| Formula | Case | Method | Remark | Result |
|---|---|---|---|---|
| the gas-phase abstraction Si(CH3)3(N(CH3)2) + CH3 → Si(CH3)3(N(CH2)(CH3)) + CH4 | - | r2SCAN-D4//ωB97X-D3(BJ) | the same calculation in ωB97M-V missed its lab check on activation energies | 298 K activation enthalpy for the doublet channel measured from the separated-reactant asymptote 15.3 kJ/mol |
| *CH3F → *CH3 + *F on the Al/Ir-terminated IrAl(110) facet | - | RPBE//rev-vdW-DF2 | - | E_TS − E_IS, with the adsorbed reactant as initial state 1.00 eV; TS energy vs. gas-phase reactant 1.10 eV |
| decomposition of adsorbed Rh(CH2CHCH2)2(CH2CHCH) to adsorbed Rh(CH2CHCH2)2 and adsorbed CH2CHCH on the Rh(111) surface | - | harmonic transition-state theory on rev-vdW-DF2 | this method missed its lab check on barriers; the saddle has no imaginary mode on a rigid slab | log10 of the forward rate constant in s⁻¹ at 200 °C 11.5; log10 of the forward rate constant in s⁻¹ at 300 °C 11.8; log10 of the forward rate constant in s⁻¹ at 400 °C 12.0; 300 °C reverse rate constant per site at unit coverages, log10(k/s⁻¹) 10.1 |
| bare Ru(0001) slab | reaction HfCp(NMe2)3 → Hf(C5H5)(NMe2)2* + NMe2* (HfCp(NMe2)3 = (cyclopentadienyl)tris(dimethylamido)hafnium) at a full inhibitor layer of butylamine (bound by BuNH2 → C4H10N* + ½ H2; 2.5 per nm²), 1.57 nm² cell | r2SCAN+rVV10 | an unconfirmed saddle; the inhibitors move aside, over an unknown barrier | partial charge of the reacting Ru atom at the transition state from Bader analysis 0.09 e; partial charge of the reacting Hf atom at the transition state from Bader analysis 2.35 e; partial charge of the reacting N atom at the transition state from Bader analysis -1.09 e |